| Crystal | Symmetry | Case | Theory | Result |
|---|---|---|---|---|
| tetragonal LaVO₄ | - | - | PW91 | E_f -3.14 eV atom⁻¹ |
| Ga2 N5 Sb2 Y1 | #119 | - | PBE | mean density of states in a window of roughly ±0.4 eV centred on EF 0.322 states/eV per atom |
| (010) Cu2 S3 Sn1 surface | #9 | 5.8 Å thick | HSEsol | calculated minimum direct energy gap 1.148 eV |
| Co1 Mn1 Ni6 | #123 | - | PBE | cell parameter a 3.544 Å; cell length c 7.120 Å |
| (112̄0) C2 Nb1 Ta1 surface | #187 | 6.1 Å thick | PET-OMat-S (machine-learned potential) | surface energy 2.27 J/m^2 |
| PbCdTe2 | R3m | Au substituting for Cd, 1 in 7 | PET-OMAD-S+D3(BJ) (machine-learned potential) | energy of substitution 0.81 eV |
| VNiSi | F-43m | (110) surface, 7.7 Å film | AM05 | CBM depth below vacuum 4.52 eV |
| Al3 As1 In1 P2 Sb1 | #6 | - | PET-OMat-S+D3(BJ) (machine-learned potential) | cell volume per atom 24.2 Å³ per atom |